Computed values

According to DFT (PBEsol), ZrAuZn2 [P4/mmm] has a compression modulus of 123 GPa. At the DFT (r2SCAN) level, BaMgTl2Cl6 [R-3] shows a ΔEf of -2.0 eV/atom. According to PET-OMat-S (machine-learned potential), Cd2SSe [R3m] (-3% biaxial strain in the (0001) plane) has a volume per atom of 27 Å³ per atom. At the MACE-MPA-0 (machine-learned potential) level, VPd2 [Cmcm] shows a softest optical mode frequency at q = 0 (negative if unstable) of 96.93 cm-1. At the r2SCAN+SOC level, Li3VS3Se [R3m] shows a ΔEf of -1.2 eV/atom. According to PET-MAD-S 1.6 (machine-learned potential), ordered Sc0.2In0.8N [I4/m] has a c44 of 131.4 GPa, a Hill-averaged Poisson ratio of 0.251, a speed of sound (longitudinal, polycrystalline) of 6.437 km/s, a vt (polycrystal) of 3.713 km/s and an elastic Debye temperature θD of 531.4 K. At the DFT (LDA) level, Bi3SbO4F4 [Cm] shows a calculated band gap of 2.9 eV. At the DFT (PBEsol) level, Hf2SnO6 [P-31m] shows a volume per atom of 12 Å³ per atom.